Calculations on an orthorhombic Ni₃AsS(110) slab (space group Pmc2₁) (9.5 Å thick film) with DFT-HSE06 yield a calculated E_gap of 0.00 eV.

Calculations on orthorhombic Sr₄FePtO₈ (space group Cmmm) with PBEsol+DMFT yield a calculated E_gap of 0.00 eV.

Calculations on a (100) film of Ca4GeS5 (about 9 Å thick (on the ordered crystal's own axes), with Zn for the outermost Ca) with BLYP yield an electron affinity of 3.03 eV.

With DFT (LDA), we obtain for orthorhombic OsOBr₂ (space group Immm) a DOS within ~0.4 eV of EF of 0.269 states/eV per atom.

With DFT-PBEsol, we obtain for a tetragonal Ta₂NbGe₂(100) slab (space group P4/mbm) (10.2 Å thick film) a work function Φ of 4.50 eV.

With TASK, we obtain for the (0001) surface of CaIrO3 (space group R-3) (19.4 Å film) a work function Φ of 4.56 eV.

Calculations on a (100) slab of AuCu₂Zn (thickness of about 8 Å, with substitution of the outermost Au by Pd) with DFT-HSE06 yield a calculated E_gap of 0.00 eV.

With BEEF-vdW, we obtain for an arsenic substitutional on phosphorus in tetragonal TiNi₄P₂ (space group P4₂/mnm) (substitution level 1/8) a DOS within ~0.4 eV of EF of 0.808 states/eV per atom.

Calculations on a tetragonal Y₂Pt₂In(100) slab (space group P4/mbm) (3.8 Å thick film) with WC yield a work function Φ of 2.17 eV.

Calculations on the (110) surface of Hf2ZrNi (space group P4/mmm) (4.5 Å film) with DFT-r2SCAN yield a mean NN distance of 2.601 angstrom, a film thickness (nucleus to nucleus) of 2.165 angstrom and a shortest interatomic distance d_min of 2.480 angstrom.

With DFT-PBEsol, we obtain for an oxygen substitutional on fluorine in tetragonal Rb₂ScAgF₆ (space group I4/mmm) (substitution level 1/18) a substitution energy E_sub of 3.15 eV.

With PET-OMat-S (machine-learned potential), we obtain for a cadmium substitutional on bismuth in trigonal Cs₃Bi₂Cl₉ (space group P321) (substitution level 1/4) a substitution energy E_sub of 1.09 eV.

Calculations on trigonal InSiTe₃ (space group P-31m) with rev-vdW-DF2 yield a calculated E_gap of 0.23 eV.

Calculations on a neutral zirconium-on-platinum antisite defect (next to 6 Al and 3 Zr) in hexagonal ZrPtAl (space group P-62c) (periodic cell with 36 atoms) with r2SCAN+SOC (remark: doubtful: the average over energy may be far from the value at the Fermi level itself, and can even change the other way) yield a DOS within ~0.4 eV of EF of 0.473 states/eV per atom.

With DFT-PBEsol, we obtain for an orthorhombic Cu₅Zn₆(010) slab (space group Immm) (9.4 Å thick film) a surface energy σ of 1.51 J/m2.

Calculations on an aluminum substitutional on indium in orthorhombic MgAg₂InF₇ (space group Imma) (substitution level 1/4) with SOGGA11 yield a calculated maximum gap around the Fermi energy of 2.433 eV and a calculated energy separation between the highest filled and lowest empty states of 2.433 eV.

Calculations on a sheet of TaMo2S6 (space group Cm) (1 layer) with HISS yield a work function Φ of 6.24 eV.

With DFT (LDA), we obtain for a (001) slab of Mg₂ZnO₃ (slab thickness ca. 13 Å, Miller indices {100} in the underlying cubic lattice, Hg substitution at the outermost Zn positions) a work function Φ of 3.83 eV.

Calculations on a zirconium substitutional on tantalum in monoclinic Ca₂Ta₂O₇ (space group C2/m) (substitution level 1/6) with DFT-PBEsol yield a net magnetic moment of the simulation cell (spin only) of 0.981 μB and a maximum site-projected spin moment of 0.230 μB.

Calculations on an arsenic substitutional on sulfur in monoclinic Ag₂In₂STe₃ (space group C2) (substitution level 1/4) with DFT-PBEsol yield a substitution energy E_sub of 1.27 eV.

With DFT-PBEsol, we obtain for monoclinic Sc₂Zr₃TiNb₂C₈ (space group C2/m) a volume per atom of 11.7 Å³ per atom.

Calculations on a neutral Si vacancy in USiS (space group P4/nmm) (24-atom cell) with DFT-r2SCAN yield a DOS within ~0.4 eV of EF of 0.873 states/eV per atom, a degree of spin polarisation around EF of 53.60 %, a net magnetic moment of the simulation cell (spin only) of 16.53 μB and a maximum site-projected spin moment of 2.037 μB.

With MS-B86bl, we obtain for a monoclinic La₂GaN₃(001) slab (space group C2/c) (5.9 Å thick film) a calculated E_gap of 1.72 eV.

Calculations on Sn2BiTaO6 (space group R3) with DFT-HSE06 yield a calculated maximum gap around the Fermi energy of 2.904 eV and a calculated energy separation between the highest filled and lowest empty states of 2.904 eV.

Calculations on a free-standing 2D crystal of rhombohedral PtSSe (space group R-3m) (4-layer) with MS1 yield an electron affinity of 4.97 eV.

With SG4, we obtain for a neutral iridium-on-ruthenium antisite defect in cubic MgTaRuIr (space group F-43m) (periodic cell with 32 atoms) a calculated energy separation between the highest filled and lowest empty states of 0.000 eV.

With evGW0@r2SCAN, we obtain for CaAl2S2Se2 (space group Cccm) a calculated maximum gap around the Fermi energy of 4.842 eV and a calculated energy separation between the highest filled and lowest empty states of 4.842 eV.

Calculations on an aluminum substitutional on tin (site 2 of 3) in orthorhombic La₂Ni₃IrSn₄ (space group C222) (substitution level 1/12) with DFT-r2SCAN yield a DOS within ~0.4 eV of EF of 0.617 states/eV per atom.

Calculations on an orthorhombic RbLiO(010) slab (space group Pnma) (8.7 Å thick film) with MACE-MPA-0 (machine-learned potential) yield a surface energy σ of 0.53 J/m2.

With DFT-PBEsol, we obtain for a tantalum substitutional on titanium in rhombohedral TiNiAl₅ (space group R3m) (substitution level 1/4) a DOS within ~0.4 eV of EF of 0.513 states/eV per atom.

With MS-B86bl, we obtain for a monoclinic InGa₃AlP₅(010) slab (space group Cm) (7.8 Å thick film) an E_vac − E_VBM of 5.46 eV.

With DFT-HSE06, we obtain for Sb substituting for Co in Co3N (space group P6322) (1 in 18) a DOS within ~0.4 eV of EF of 0.138 states/eV per atom, a degree of spin polarisation around EF of 16.17 %, a net magnetic moment of the simulation cell (spin only) of 36 μB and a maximum site-projected spin moment of 2.297 μB.